Calculated properties

| Crystal | Symmetry | Case | Theory | Strain energy per atom [meV atom⁻¹] | avg. in-plane stress (+ = tension) [GPa] |
|---|---|---|---|---|---|
| SrCa2F6 | P-3m1 | under biaxial strain of -2.4% in the (0001) plane | DFT (PBEsol) | 6.733 | -3.245 |